Computed values

## bare monoclinic HfO2(-111), N atom (bonded to H, N and C) of intact adsorbed benzotriazole, coverage 0.76 per nm²
r2SCAN on r2SCAN+rVV10 geometries results
remark: at best metastable, as a reacted form is lower
Bader charge of N (ground state): -0.81 e
Bader charge of N (with the core hole, counting its charge): -0.95 e
adsorbate's gain of Bader electrons with the core hole (which overstates the charge transfer): 0.17

## wurtzite AlN (space group P63mc), B on Al's site next to S on N's site, charge +1
r2SCAN results
Bader charge of N (mean over 3 atoms 2.1 Å from the defect's centre): -2.33 e
Bader charge of Al (mean over 3 atoms 2.8 Å from the defect's centre): 2.38 e
Bader charge of Al (one atom 2.9 Å from the defect's centre): 2.40 e
Bader charge of N (one atom 3.0 Å from the defect's centre): -2.38 e
Bader charge of Al (mean over 3 atoms 3.1 Å from the defect's centre): 2.40 e
Bader charge of Al (mean over 2 atoms 3.5 Å from the defect's centre): 2.40 e